Simulation summary

[r²SCAN] Cr2NbO3 [P4/mmm]: maximum magnetic moment on an individual atom = 2.23 μB, saturation magnetic polarisation J_s = 0.00 T, magnitude of the spin polarization at the Fermi level = 0.00 %, energy advantage of parallel spin alignment over the best alternative arrangement = -153 meV per magnetic atom
[r2SCAN+rVV10] ScInB [P-3m1]: maximum magnetic moment on an individual atom = 0.14 μB, saturation magnetic polarisation J_s = 0.09 T, magnitude of the spin polarization at the Fermi level = 5 %, energy advantage of parallel spin alignment over the best alternative arrangement = 5 meV per magnetic atom